| Formula | Case | Functional | Remark | Energy difference between substitutional Bi and the most stable state of Bi there [eV] | ΔE(Bi_Rh–V_Rh) vs. the lowest-energy Bi configuration there [eV] |
|---|---|---|---|---|---|
| Bi diffusion along the Rh(111)/Ti-terminated TiN(111) coincidence interface | 16:13 surface unit cells, twist angle 13.9°, in-plane strain in TiN of -0.4% and -0.4% | RPBE | the same calculation in r2SCAN missed its lab check; an idealized interface | 0.00 | 0.94 |